Bi$_{2}$Ba$_{7}$SbO$_{2}$ (I4/mmm) | r2SCAN+rVV10 | abs. cross section per particle volume (small sphere in water, 400–700 nm) 11 μm²/μm³ | abs. cross section per particle volume (small sphere in water, 700–1350 nm) 4.3 μm²/μm³